r²SCAN predicts that luberoite (Pt5Se4) (at 600 kelvin) has a median vg of heat-carrying phonons along the direction of lowest κ of 1.3 km s⁻¹ and a median lifetime of heat-carrying phonons along the direction of lowest thermal conductivity of 28 ps.
r2SCAN+rVV10 gives BiZnSr2As (space group P2_1/m) (at 300 kelvin) a median vg of heat-carrying phonons along the κ_max direction of 1.4 km s⁻¹ and a median τ of heat-carrying phonons along the κ_max direction of 11 ps.
r2SCAN+rVV10 predicts that Pt3CuO8 (space group R-3m) (at 600 kelvin) has a median vg of heat-carrying phonons along the direction of lowest κ of 1.2 km s⁻¹ and a median lifetime of heat-carrying phonons along the direction of lowest thermal conductivity of 28 ps.
r2SCAN+rVV10 predicts that PtP2S6 (space group C2) (at 600 kelvin) has a median vg of heat-carrying phonons along the κ_max direction of 2.9 km s⁻¹ and a median τ of heat-carrying phonons along the κ_max direction of 18 ps.